Calculated properties

* In0.4375Ga0.5625As/In0.4375Al0.5625As0.375P0.625 heterojunction grown on GaAs(001): HSE06+SOC electron barrier from the first layer into the second 0.554 eV, hole barrier from the first layer into the second 0.680 eV, theoretical first layer's gap 0.784 eV, theoretical second layer's gap 2.02 eV
* In0.25Ga0.75As/In0.0625Al0.375Ga0.5625As heterojunction grown on InP(001): HSE06+SOC electron barrier from the first layer into the second 0.469 eV, hole barrier from the first layer into the second 0.132 eV, theoretical first layer's gap 0.609 eV, theoretical second layer's gap 1.21 eV
* β-SiB3(110) covered by cubic AlAs(110): r2SCAN+rVV10 work of separation 1.77 J/m², shortest distance across 2.04 Å, interface dipole 0.762 eV
* orthorhombic GaBiO3 (space group Pcca), (010) face, alternative slab cut: r2SCAN meta-GGA (remark: may be polar) surface energy 1.99 J/m2
* interface between Li(110) and TiN(001) (rock salt structure): r2SCAN+rVV10 work of separation 1.76 J/m², work of adhesion (at most twice the metal's surface energy) 1.10 J/m², contact angle 0 degrees, spacing 1.98 Å
* cubic Si(110) covered by orthorhombic LaFeO3(100): r2SCAN+rVV10 work of separation 1.99 J/m², shortest distance across 1.72 Å, interface dipole -1.33 eV
* orthorhombic AlFeHf (space group Amm2): r2SCAN meta-GGA density 9.24 g/cm³, energy above competing phases 9 meV/atom, cohesive energy 5.26 eV/atom, states at Fermi level 0.56 per eV per atom
* orthorhombic LiC(011)/tetragonal CaMoO4(001) heterointerface: r2SCAN+rVV10 with HSE06 band edges valence offset (film less substrate) 1.79 eV, conduction offset (film less substrate) 1.61 eV
* body-centered cubic W(111) covered by hexagonal C(0001): r2SCAN+rVV10 work of separation 1.07 J/m², shortest distance across 2.19 Å, contact potential 0.143 eV
* monoclinic Ga2InN3 (space group Cm): HSE06 hybrid DFT theoretical least direct gap 1.92 eV, theoretical band gap with spin-orbit coupling 1.92 eV
* GaP/Al0.8125Ga0.1875As0.1875P0.8125 heterojunction grown on GaP(001): HSE06+SOC electron barrier from the first layer into the second -0.482 eV, hole barrier from the first layer into the second 0.307 eV, theoretical first layer's gap 2.22 eV, theoretical second layer's gap 2.04 eV
* P4/nmm CaHCl(001) on P4/nmm BiOI(001): r2SCAN+rVV10 with HSE06 band edges valence offset (film less substrate) 0.174 eV, conduction offset (film less substrate) 3.08 eV
* Pnma PtSi(011) on Ia-3 Y2O3(110): r2SCAN+rVV10 (remark: this method failed a lab check: work of separation) work of separation 1.65 J/m²
* rhombohedral Lu4Ra3O9 (space group R-3m): r2SCAN meta-GGA shear modulus 62 GPa, Young's modulus 158 GPa
* B3 AlSb(110) covered by rhombohedral perovskite CsGeI3(11-20): r2SCAN+rVV10 work of separation 0.513 J/m², shortest distance across 2.60 Å, interface dipole -0.915 eV
* cubic YB6(111) covered by cubic ScPt3(111): r2SCAN+rVV10 work of separation 4.48 J/m², shortest distance across 2.21 Å, contact potential 0.587 eV
* orthorhombic Bi2TeO5(100) covered by hexagonal NiAs(10-10): r2SCAN+rVV10 shortest distance across 1.87 Å, interface dipole 1.05 eV
* P21/m Ta2Se3(10-1) on P42/nmc HfO2(100): r2SCAN+rVV10 shortest distance across 2.16 Å, interface dipole 1.73 eV
* interface between Zn(0001) and VC(001) (rock salt structure): r2SCAN+rVV10 work of separation 1.18 J/m², work of adhesion (at most twice the metal's surface energy) 1.15 J/m², contact angle 0 degrees, spacing 2.46 Å
* orthorhombic GaTa (space group Cmcm): r2SCAN meta-GGA density 12.87 g/cm³, energy above competing phases 52 meV/atom, cohesive energy 5.67 eV/atom, states at Fermi level 0.21 per eV per atom
* TiO2(110) [P42/mnm] covered by orthorhombic YBO3(100): r2SCAN+rVV10 work of separation 1.34 J/m², shortest distance across 1.83 Å, interface dipole -1.25 eV
* tetragonal BaSe3(100) covered by cubic La2Hf2O7(110): r2SCAN+rVV10 work of separation 0.439 J/m², shortest distance across 2.51 Å, interface dipole -1.32 eV
* interface between Sb(0001) and BiOCl(001) (matlockite structure): r2SCAN+rVV10 with HSE06 band edges electron barrier 0.162 eV
* CdS0.75Te0.25/In0.5Al0.1875Ga0.3125As heterojunction grown on Cd0.25Mg0.75Se(110): HSE06+SOC (remark: this method failed a lab check: barrier for electrons) electron barrier from the first layer into the second -0.0550 eV
* AgRe/amorphous ZrO2: r2SCAN with HSE06 band edges (remark: a learned potential made the glass; doubtful) hole barrier 3.90 eV
* PtTe2/Mo0.75W0.25S2 van der Waals heterostructure: HSE06 with r2SCAN's spin-orbit shift theoretical lower sheet's gap 2.06 eV, theoretical upper sheet's gap 0.646 eV
* hexagonal Al6Ga2Co (space group P-62m): r2SCAN meta-GGA bulk modulus 87 GPa
* hexagonal Nb3TaTe8 (space group P-6m2): r2SCAN+rVV10 (remark: the magnetic order is undecided) largest atomic moment 0.60 μB, magnetisation 0.06 T, size of the spin polarisation at Fermi level 18 %, lead of parallel spins over the best other order 0.0 meV per magnetic atom
* chalcopyrite AgAlTe2(103)/monoclinic Ga2O3(100) heterointerface: r2SCAN+rVV10 with HSE06 band edges valence offset (film less substrate) 2.80 eV, conduction offset (film less substrate) 0.598 eV
* rhombohedral RbLaO2(0001) with a trigonal NiTe2(0001) overlayer: r2SCAN+rVV10 with HSE06 band edges (remark: this method failed a lab check: a barrier's change between two metals on one substrate) electron barrier 4.05 eV, hole barrier 0.700 eV
* hexagonal AlN(10-10)/B1 MgO(100) heterointerface: r2SCAN+rVV10 with HSE06 band edges valence offset (film less substrate) 1.26 eV, conduction offset (film less substrate) 0.210 eV [experiment: the interface of AlN with MgO: valence band offset = 0.2 eV (AlN's edge is the higher, film, XPS), conduction band offset = 1.5 eV (MgO's edge is the higher, film, XPS)]
* orthorhombic ThSe2(100) covered by face-centered cubic Pt(100): r2SCAN+rVV10 shortest distance across 2.31 Å, interface dipole 0.391 eV